First-principles data

Measurements on bulk Se0.5Te0.5 (alloy, P3121) find an optical gap of 0.75 eV (approximate, nominal composition, optical absorption). At the LDA level, the (001) surface of TeSe (P212121) (5.6 Å film) shows a calculated minimum direct band gap of 0.966 eV.
At the r²SCAN+rVV10 level, an Au_Zn center in Ir1 Mg2 Zn2 (C2/c, no. 15) (site fraction 1/12) shows an energy of substitution of -0.28 eV.
At the PBEsol level, Ga2 In2 La3(010) (C2/m, no. 12) (film 6.2 angstroms in thickness) shows a γ_surf of 1.02 J/m^2.
At the r²SCAN level, a N_O center (site 2 of 4) in Ba3 O9 Ta2 Zr1 (P4/mmm, no. 123) (site fraction 1/18) shows an electronic density of states near the Fermi level (within about 0.4 eV) of 0.185 states/eV per atom.